Simulation summary

According to PBEsol at r2SCAN's lattice, B on Si's site next to interstitial C in diamond cubic Si [Fd-3m] (charge 0, C2v symmetry, local vibrational mode: the 3rd highest of 4, an asymmetric Si-B-Si stretch) has a harmonic vibrational frequency (64-site supercell, single k-point) of 661 cm-1.
At the PBEsol level, the band of the bend of OH bonded to two Hf (the 2nd highest in wavenumber of 5 such; one mode per cell) at the reacting site before the step O-H* + O-HfCl3* → (O)2HfCl2* + HCl (earlier: HfCl4 binds at O-H and loses Cl as HCl) on hydroxylated monoclinic HfO2(-111) with terminal and bridging OH densities of 2.3 and 2.3 nm⁻² respectively (1.3 nm² cell) (remark: such values missed their lab check in r2SCAN+rVV10) shows a wave number (harmonic) of 1029 cm-1.
According to RPBE at r2SCAN's lattice, the In-H pair (In_Sn–H_i) in rutile SnO2 (charge 0, C1 symmetry, local vibrational mode: the 3rd highest of 3, a bend or wag of H across its bond to O) (remark: may lie within the host's longitudinal optical band) has a wave number within the harmonic approximation of 858 cm-1.
At the PBEsol level, the band of the skeletal bend at CH bonded to two C and Hf (the higher in wavenumber of 2 such; 2 modes per cell) at the reacting site after the step O-H* + Hf(MeCp)2Me(OMe) → O-Hf(MeCp)2(OMe)* + CH4 on α-cristobalite SiO2(101) slab bearing 4.9 single silanols (≡Si-OH) per square nanometer of surface (1.6 nm² cell) (remark: such values missed their lab check in r2SCAN+rVV10; the product may have lower forms) shows an intensity-weighted mean harmonic frequency of 841 cm-1.
At the PBEsol at r2SCAN's lattice level, Al on Zr's site next to interstitial H in monoclinic ZrO2 [P21/c] (charge -2, C1 symmetry, local vibrational mode: the highest of 3) shows a harmonic vibrational frequency (72-site supercell, single k-point) of 1426 cm-1.
According to rev-vdW-DF2, the band of the symmetric N-C stretch of CH3 bonded to N (mixed with the rock of CH3 bonded to N; one mode per cell) at the reacting site after the step SiMe3(NMe2) → SiMe3* + NMe2* on bare AlN(10-10) (0.9 nm² cell) (remark: the product may have lower forms) has a wave number (harmonic) of 956 cm-1.
According to RPBE at r2SCAN's lattice, the C-P pair (C_Si–P_Si) in β-Si3N4 [No. 176] (charge -3, C1 symmetry, local vibrational mode: the 2nd highest of 5 found about its light atoms, in a phonon gap) (remark: its lab check passed, but had no case like this; the defect has a further local mode, which wasn't calculated; further local modes may be missing) has a wave number within the harmonic approximation of 810 cm-1.
According to PBEsol at r2SCAN's lattice, interstitial F next to interstitial H in InGaZnO4 [P2/m] (Ga and Zn ordered in rows, charge 0, C1 symmetry, local vibrational mode: the 2nd highest of 6, a bend or wag of H across its bond to O) has a harmonic vibrational frequency (84-site supercell, single k-point) of 1035 cm-1.
According to ωB97X-D3(BJ), gaseous GeFI⁺ (doublet, cation of: fluoroiodogermylene) has a harmonic vibrational frequency of mode 1 of 3 (ascending order) of 108 cm-1, a harmonic vibrational frequency of mode 2 of 3 (ascending order) of 176 cm-1 and a harmonic vibrational frequency of mode 3 of 3 (ascending order) of 747 cm-1.
According to HSE06 at r2SCAN's lattice, the vacancy-H pair (V_O–H_i) in α-Al2O3 [No. 167] (charge -1, C1 symmetry, local vibrational mode: the 3rd highest of 3) has a wave number within the harmonic approximation of 955 cm-1.
According to RPBE at r2SCAN's lattice, the B-F pair (B_Si–F_O) in hafnon (HfSiO4) (charge 0, Cs symmetry, local vibrational mode: the highest of 3) (remark: its lab check passed, but had no case like this) has a wave number within the harmonic approximation of 1208 cm-1.
At the HSE06 at r2SCAN's lattice level, the C-H pair (C_Si–H_i) in 4H-SiC [No. 186] (4H polytype, charge 0, Cs symmetry, local vibrational mode: the 2nd highest of 5, a bend or wag of H across its bond to C) shows a wave number within the harmonic approximation of 1016 cm-1.
At the PBEsol level, the band of the rock of CH3 bonded to Si (mixed with the antisymmetric Si-C stretch of CH3 bonded to Si; the 3rd highest in wavenumber of 3 such; 3 modes per cell) at the reacting site after the step Ge-H* + SiMe3(NMe2) → Ge-SiMe3* + HNMe2 on Ge(100)-(2×1), with one H on each dimer atom (1.3 nm² cell) (remark: the product may have lower forms) shows an intensity-weighted mean harmonic frequency of 670 cm-1.
At the RPBE at r2SCAN's lattice level, Ga on In's site next to interstitial O in bixbyite In2O3 [Ia-3] (charge +2, C1 symmetry, local vibrational mode: the highest of 2) (remark: its lab check passed, but had no case like this) shows a wave number within the harmonic approximation of 854 cm-1.
At the r²SCAN level, the B-H pair (B_Ga–H_i) in GaN (charge +1, Cs symmetry, local vibrational mode: the 4th highest of 13, a bend or wag of H across its bond to N) shows a wave number within the harmonic approximation of 805 cm-1 and a harmonic wavenumber ν̃ after ¹¹B → ¹⁰B isotope substitution of the defect boron atom of 808 cm-1.
According to r²SCAN, the N-H pair (N_As–H_i) in GaAs (charge +1, C3v symmetry, local vibrational mode: the 3rd highest of 4, 2-fold degenerate) has a wave number within the harmonic approximation of 429 cm-1, a harmonic vibrational frequency (64-site supercell, single k-point) of 430 cm-1, a wavenumber ν̃ in the harmonic approximation for ²H on the defect's H site of 412 cm-1 and a harmonic frequency ω with nitrogen-15 substituted for the defect's nitrogen-14 atom of 417 cm-1.
According to PBEsol, the band of the bend of OH bonded to three La (mixed with the bend of OH bonded to two La; the 4th highest in wavenumber of 6 such; 5 modes per cell) on hydroxylated hexagonal La2O3(0001), with 10.0 OH per nm² (1.2 nm² cell) (remark: such values missed their lab check in r2SCAN+rVV10; one of several forms of this termination) has an intensity-weighted mean harmonic frequency of 683 cm-1.
According to ωB97X-D3(BJ), gaseous BFI⁺ (singlet, cation of: fluoroiodoboron) has a harmonic vibrational frequency of mode 1 of 4 (ascending order) of 346 cm-1, a harmonic vibrational frequency of mode 2 of 4 (ascending order) of 354 cm-1, a harmonic vibrational frequency of mode 3 of 4 (ascending order) of 497 cm-1 and a harmonic vibrational frequency of mode 4 of 4 (ascending order) of 1710 cm-1.
According to PBEsol at r2SCAN's lattice, B on Mg's site next to interstitial H in MgO [Fm-3m] (charge 0, C3v symmetry, local vibrational mode: the highest of 4, mainly a stretch of B-H) has a wave number within the harmonic approximation of 2916 cm-1.
At the PBEsol level, the band of the skeletal bend at CH bonded to two C (mixed with the skeletal bend at CH bonded to two C and Cu; skeletal bend at C bonded to two C and N; the highest in wavenumber of 5 such; one mode per cell) at the reacting site after the step aniline → NHPh* + H* (aniline dissociates at a bond to H) on bare Cu(111) (0.9 nm² cell) (remark: such values missed their lab check in r2SCAN+rVV10; the product may have lower forms) shows a wave number (harmonic) of 973 cm-1.
According to PBEsol, the band of the in-plane vibration of H bonded to three Ru (the lower in wavenumber of 2 such; one mode per cell) at the reacting site before the step Et* + H* → C2H6 (earlier: C2H6 dissociates at a bond to H) on bare Ru(0001) (1.0 nm² cell) (remark: such values missed their lab check in r2SCAN+rVV10) has a wave number (harmonic) of 807 cm-1.
At the RPBE at r2SCAN's lattice level, Si on the Y site (Si_Y) in cubic Y2O3 [No. 206] (charge -1, C1 symmetry, local vibrational mode: the 2nd highest of 3, mainly a stretch of O-Si) (remark: its lab check passed, but had no case like this) shows a wave number within the harmonic approximation of 734 cm-1.
According to rev-vdW-DF2, the band of the antisymmetric Zn-F stretch of F bonded to two Zn (mixed with the skeletal bend at Zn bonded to two F and two O; skeletal bend at Zn bonded to four F and O; the higher in wavenumber of 2 such; 8 modes per cell) on fluorinated wurtzite ZnO(10-10), with 11.9 F per nm² (1.3 nm² cell) (remark: such values missed their lab check in r2SCAN+rVV10) has an intensity-weighted mean harmonic frequency of 397 cm-1.
According to r²SCAN, N on P's site next to O on P's site in zinc-blende InP [F-43m] (charge 0, Cs symmetry, local vibrational mode: the 6th highest of 6, in a phonon gap) (remark: its lab check passed, but had no case like this) has a wave number within the harmonic approximation of 190 cm-1 and a harmonic vibrational frequency with ¹⁸O substituted for ¹⁶O at the defect O atom of 184 cm-1.